Computed values

1. La8PdPt5 in I-4: r²SCAN EFG V_zz (Pd) -11.0 ×10²¹ V/m², palladium electric field gradient (EFG) asymmetry parameter 0.00, absolute value of eQV_zz/h at the palladium nucleus 176 MHz, Pd NQR frequency ν_NQR (highest line) 52.7 MHz
2. Cr2S6SnTl2 in P-31m: r²SCAN EFG V_zz (Sn) 2.50 ×10²¹ V/m², tin electric field gradient (EFG) asymmetry parameter 0.24, EFG V_zz (S) 4.49 ×10²¹ V/m², sulfur electric field gradient (EFG) asymmetry parameter 0.48, absolute value of eQV_zz/h at the sulfur nucleus 7.53 MHz, S NQR frequency ν_NQR (highest line) 3.91 MHz